Computed values

[r2SCAN meta-GGA] Mn3GaN (space group Pm-3m), (310) surface: surface formation energy = 1.34 J/m²
[r2SCAN meta-GGA] AlBe2Zn2LiS6 (space group Pna21, no. 33), (010)-oriented surface (remark: perhaps lowered by a distortion): surface formation energy = 0.46 J/m²
[r2SCAN meta-GGA] Ni4MgAs2 (space group P42/mnm, no. 136), (221)-oriented surface, nonmagnetic calculation: surface formation energy = 1.25 J/m²
[r2SCAN+rVV10] Ag2Th5Sb (space group I4/mcm, no. 140), (101)-oriented surface: surface formation energy = 1.36 J/m²
[r2SCAN+rVV10] MgCuSi3N5 (space group Cc, no. 9), (310)-oriented surface (remark: may be polar): surface formation energy = 2.11 J/m²
[r2SCAN meta-GGA] ordered Ge0.125Si0.875 (space group P-43m, no. 215), (100)-oriented surface: surface formation energy = 1.57 J/m²
[r2SCAN+rVV10] GaScS3 (space group P31c, no. 159), (10-10)-oriented surface: surface formation energy = 0.85 J/m²
[r2SCAN+U+rVV10] Ni4CaO8 (space group R-3m, no. 166), (0001)-oriented surface: surface formation energy = 1.05 J/m²
[r2SCAN+rVV10] V6Ba10O25 (space group P-6, no. 174), (0001)-oriented surface (remark: may be polar): surface formation energy = 1.00 J/m²
[r2SCAN meta-GGA] Al2GaP3 (space group Cc, no. 9), (101)-oriented surface: surface formation energy = 1.00 J/m²
[r2SCAN+rVV10] Zr8Tl2N7 (space group P-3m1, no. 164), (0001)-oriented surface: surface formation energy = 0.59 J/m²
[r2SCAN meta-GGA] InTlO2 (space group R-3m, no. 166), (0001)-oriented surface: surface formation energy = 0.02 J/m²
[r2SCAN meta-GGA] Y2Ge5 (space group Immm, no. 71), (114)-oriented surface: surface formation energy = 0.85 J/m²
[r2SCAN meta-GGA] Pd7Mn6Ge5 (space group Imm2, no. 44), (110)-oriented surface: surface formation energy = 1.25 J/m²
[r2SCAN+rVV10] Lu2HfSnS6 (space group Fdd2), (311) surface: surface formation energy = 0.65 J/m²
[r2SCAN meta-GGA] ScTiNiSi2 (space group Pmmn), (011) surface, no spin: surface formation energy = 1.76 J/m²